DFT results

Na₂CdSiO₄ (Pmn2₁, no. 31) by r²SCAN → largest squared coupling factor of the longitudinal thickness mode 10.1 %, maximum longitudinal piezoelectric strain coefficient 12.5 pC/N, maximum longitudinal piezoelectric constant e33 0.84 C/m2, highest e31,f of a substrate-clamped film 0.87 C/m2, largest g33 over all crystal orientations 179.9 mV m/N, highest thin-film figure of merit for energy harvesting (e31,f²/ε) 12.8 GPa
Sr₂H₂IBr (P4mm, no. 99) by r2SCAN+rVV10 → largest squared coupling factor of the longitudinal thickness mode 0.2 %, maximum longitudinal piezoelectric strain coefficient 3.6 pC/N, maximum longitudinal piezoelectric constant e33 0.10 C/m2, highest e31,f of a substrate-clamped film 0.15 C/m2, largest g33 over all crystal orientations 41.5 mV m/N, highest thin-film figure of merit for energy harvesting (e31,f²/ε) 0.3 GPa
Cu₂ZnCl₄ (I4̄2m, no. 121) by r2SCAN+rVV10 → largest squared coupling factor of the longitudinal thickness mode 4.5 %, maximum longitudinal piezoelectric strain coefficient 12.4 pC/N, maximum longitudinal piezoelectric constant e33 0.35 C/m2, highest e31,f of a substrate-clamped film 0.35 C/m2, largest g33 over all crystal orientations 211.4 mV m/N, highest thin-film figure of merit for energy harvesting (e31,f²/ε) 2.2 GPa
zinc-blende LiI by r2SCAN+rVV10 → largest squared coupling factor of the longitudinal thickness mode 2.0 %, maximum longitudinal piezoelectric strain coefficient 9.7 pC/N, maximum longitudinal piezoelectric constant e33 0.16 C/m2, largest g33 over all crystal orientations 218.3 mV m/N, piezoelectric d coefficient for hydrostatic loading 0.0 pC/N, maximum shear piezoelectric coefficient 16.7 pC/N